Calculated properties

rev-vdW-DF2//r²SCAN+rVV10 predicts that TiCl4 adsorbed on hydroxylated α-Al2O3(0001), with 15.3 bridging OH per nm² (coverage 0.73 per nm², intact) (remark: not checked against measurements) has an adsorption energy (negative if bound) of -1.08 eV.
r²SCAN-D4//PBE0-D3(BJ) gives the gas-phase reaction Zr(CH2SiMe3)Cl3 → ZrCl3 + CH2SiMe3 (remark: not checked against measurements) a bond dissociation enthalpy at 298 K of 293.6 kJ/mol.
HSE06 (relaxed in HSE06) gives O at an interstitial site in amorphous In-Ga oxide (In:Ga = 1:5 at. ratio) (at a site where it rests at charge 0 as a peroxide ion, with O bonded to Ga at 1.94 Å, Ga at 1.95 Å, and O bonded to Ga at 1.94 Å) (remark: a learned potential made the glass; not checked against measurements, and a related check on crystals missed; one site in one model; includes a lasting rearrangement of the glass) an effective correlation energy U of -0.97 eV.
r²SCAN+rVV10 predicts that tetragonal (P42/nmc) ZrO2 with In on 3.12% of the cation sites and Ta on 3.12% of the cation sites (stress-free, one quasi-random Zr30InTaO64 cell) has a volume per cation site of 33.62 Å³.
DFT (PBEsol) gives O at an interstitial site in Al₂Ti in Cmmm (with the a axis shorter than b) (remark: not checked against measurements) a formation energy relative to that of O's most stable site (extreme Al-rich limit, where a native defect costs no energy) of 0.00 eV, a formation energy relative to that of O's most stable site (extreme Ti-rich limit, where a native defect costs no energy) of 0.00 eV and a formation energy relative to that of O's most stable site (chemical potentials midway between their two extremes) of 0.00 eV.
B3LYP-D4/C-PCM gives the aqueous cleavage of the Hf-O bond of HfF3-OSi(OH)3 (a cluster model of a silicate of Hf) by HCl (3 further explicit waters, etchant at 1 mol/L, its parts already together, a path on which the metal first binds the new group) (remark: this method missed its lab check; the metal has fewer neighbors than in many solids, so may react far more easily than its film; the metal may hold too few waters; ωB97M-V's barriers on metals are below measured ones; forms with a further bridge, which can be much lower, were left out) a Gibbs energy rise at 25 °C (between the two points that set ωB97M-V's barrier) of 46.3 kJ/mol.
DD-PBE0 on HSE06 geometries predicts that P on Si's site next to P on Si's site in alpha-quartz SiO2 in P3221 (charge +1, spin 1/2, about C1 symmetry, nucleus: O with 1 P at 1.56 Å and 1 Si at 1.65 Å, 1.56 Å from the atom with the most spin) (remark: this charge is never the stable one) has an isotropic ¹⁷O hyperfine coupling a of -27.7 MHz, an axial ¹⁷O hyperfine coupling b (A∥ = a + 2b) of -7.62 MHz, a quadrupole coupling eQVzz/h of ¹⁷O of -7.91 MHz and a net spin on the atom (in its Voronoi cell) of 0.041 electrons.
LAK on r²SCAN geometries predicts that a Zn atom (with a share of the trapped electrons; neighbours O at 1.89, 2.01 and 2.03 Å; nearest metal In at 2.64 Å; 3.81 Å from the defect) at interstitial H (charge -1; as a hydroxyl; nearest metals Ga at 2.4 Å, Ga at 2.5 Å, In at 2.6 Å, Zn at 3.0 Å and In at 3.1 Å) in amorphous In-Ga-Zn-O (In:Ga:Zn = 5:1:3) (remark: such values missed their lab check; a learned potential made the glass; it may ionize in a larger cell; metals trap two of the electrons, and in HSE06 such forms are almost never as stable as charge +1; includes a lasting rearrangement of the glass) has a quadrupole coupling C_Q of ⁶⁷Zn of -22.6 MHz and a field-gradient asymmetry η of 0.57.